SiOCH, modeled as methylated amorphous SiO2 with 2.8 Si-CH3 and 1.4 OH per nm², inhibitor layer of butylamine (bound by BuNH2 + OH* → C4H10N* + H2O), 1.45 nm² cell | r2SCAN+rVV10 (remark: this method missed its lab check on layers' densities and losses; another form might fill its gaps; one patch of a glass that a learned potential made; the slab may have a lower form; this layer may not form) | saturation coverage (until sites run out or further molecules gain over 0.6 eV less than the first) 0.7 molecules per nm²
amorphous Si3N4 surface with 4.3 NH2 nm⁻² and 4.3 NH nm⁻², inhibitor layer of butanal (bound by butanal → C4H8O*, opening a bond of the surface), 1.16 nm² cell | r2SCAN+rVV10 (remark: this method missed its lab check on layers' densities and losses; one more molecule would fit; one patch of a glass that a learned potential made; the slab has a lower form; this layer may not form) | saturation coverage (until sites run out or further molecules gain over 0.5 eV less than the first) 0.9 molecules per nm²
amorphous HfO2 with 6.7×10¹⁴ OH/cm², inhibitor layer of phenylphosphonic acid (bound by PhPO3H2 + OH* → PC6H5O3* + H* + H2O), 1.19 nm² cell | rev-vdW-DF2//r2SCAN+rVV10 (remark: r2SCAN+rVV10 missed its lab check on layers' densities and losses; one patch of a glass that a learned potential made; the first product reacted further) | saturation coverage (until sites run out or further molecules gain over 1.0 eV less than the first) 3.3 molecules per nm²
amorphous Al2O3 with 7.2×10¹⁴ OH/cm², inhibitor layer of 2,2,6,6-tetramethyl-3,5-heptanedione (enol) (bound by Hthd + OH* → C11H19O2* + H2O), 1.11 nm² cell | ωB97M-V//r2SCAN+rVV10 (remark: r2SCAN+rVV10 missed its lab check on layers' densities and losses; one patch of a glass that a learned potential made; the slab has a lower form) | saturation coverage (until sites run out or further molecules gain over 1.0 eV less than the first) 1.8 molecules per nm²
amorphous WO3 with 4.1 OH per nm² (a model of tungsten's native oxide), inhibitor layer of butylphosphonic acid (bound by BuPO3H2 + OH* → PC4H10O3* + H2O), 1.46 nm² cell | optB88-vdW//r2SCAN+rVV10 (remark: r2SCAN+rVV10 missed its lab check on layers' densities and losses; one more molecule would fit; one patch of a glass that a learned potential made) | saturation coverage (until sites run out or further molecules gain over 0.6 eV less than the first) 1.4 molecules per nm²
clean TiN (100) facet, inhibitor layer of hexanethiol (bound by HexSH → C6H13S* + ½ H2), 1.78 nm² cell | RPBE//r2SCAN+rVV10 (remark: r2SCAN+rVV10 missed its lab check on layers' densities and losses) | saturation coverage (until sites run out or further molecules gain over 0.9 eV less than the first) 5.0 molecules per nm²
(0001) facet of wurtzite-type ZnO bearing 5.6 bridging hydroxyl (OH) groups per square nanometer, inhibitor layer of aniline (bound by aniline + OH* → C6H6N* + H2O), 1.44 nm² cell | optB88-vdW//r2SCAN+rVV10 (remark: r2SCAN+rVV10 missed its lab check on layers' densities and losses; the full layer is unfavourable at 200 °C and 100 Pa) | saturation coverage (until sites run out or further molecules gain over 0.8 eV less than the first) 4.9 molecules per nm²
bare Ru(0001), inhibitor layer of benzotriazole (bound by benzotriazole → C6H5N3*), 1.57 nm² cell | rev-vdW-DF2//r2SCAN+rVV10 (remark: r2SCAN+rVV10 missed its lab check on layers' densities and losses) | saturation coverage (until sites run out or further molecules gain over 2.1 eV less than the first) 1.9 molecules per nm²